Calculated properties

[r2SCAN meta-GGA] calcium nickel silicide CaNi2Si2 in No. 139, (101)-oriented surface, terminated by half a layer of Ca over Ni: Δz of surface Ca (positive away from the slab center) = -0.12 Å
[DD-RSH-CAM] Ag2Al2Te3S in No. 5, Si_Al defect: (+1/-1) CTL above the VBM = 1.81 eV, (+1/-1) CTL below the CBM = 0.73 eV
[r2SCAN meta-GGA] Ge, F_i-N_Ge complex: association energy for N_Ge (q = +1) + F_i (q = -1) -> (N_Ge–F_i) (q = 0) (isolated defects minus complex) = 1.25 eV
[r2SCAN meta-GGA] half-Heusler TiCoSb in F-43m, (110) surface, ending in TiCoSb over TiCoSb, from the bulk band edges: ionization potential (IP) = 4.57 eV
[HSE06 hybrid DFT] bismuth magnesium selenide Bi2MgSe4 in No. 166: calculated E_g (monolayer) = 1.67 eV
[r2SCAN with HSE06 band edges] zinc beryllium selenide Zn3BeSe4 in No. 215, Nd_Zn defect, in the growth that favours it most (remark: further charges may be stable): E_form (E_F at midgap) = 1.98 eV
[HSE06 hybrid DFT] magnesium cobalt sulfide MgCo2S4 in No. 227, (100)-oriented surface, terminated by half a layer of Mg over 2 S, from the bulk band edges: EA = 4.87 eV
[r2SCAN meta-GGA] HfGe2O6(100) surface in No. 15, terminated by O over Hf, from the bulk band edges: EA = 3.49 eV